compound  symmetry  functional  result
cadmium mercury oxide (CdHg$_{3}$O$_{4}$)  Pm, no. 6  rev-vdW-DF2  onset of strong absorption (10 per μm) 2.067 eV; reflectance at 589 nm 25.00 %; refractive index at 589 nm 2.906; extinction coefficient at 589 nm 0.491; refractive index at 193 nm 1.980; extinction coefficient at 193 nm 1.323
Zn$_{4}$SSe$_{2}$Te  Amm2, no. 38  hybrid DFT (HSE06)  volume 23.7 Å³/atom